fluorite-type HgF₂, under 6 GPa pressure / PBE+SOC / electron effective mass m*: 0.28 m_e
MgCd2S3 (P3m1) / GGA-PBEsol / elastic stiffness constant C33: 94.35 GPa / elastic stiffness constant C44: 15.39 GPa / Poisson's ratio (Voigt–Reuss–Hill average): 0.367 / longitudinal sound speed in the polycrystalline material: 4.594 km s⁻¹ / isotropic aggregate VS: 2.108 km s⁻¹ / Debye temperature derived from elastic moduli: 245.1 K